Simulation summary

When *CH₃CCHC(C)O → *CH₃CCHCC + *O over Mo(321) is calculated with harmonic transition-state theory on optB88-vdW//rev-vdW-DF2 (remark: the same calculation in rev-vdW-DF2 missed its lab check on barriers), the log10 of the forward rate constant in s⁻¹ at 200 °C is 7.3, the log10 of the forward rate constant in s⁻¹ at 300 °C is 8.3, the log10 of the forward rate constant in s⁻¹ at 400 °C is 9.0 and the log10(k_rev/s⁻¹) at 300 °C, per site at unit coverages is -6.1.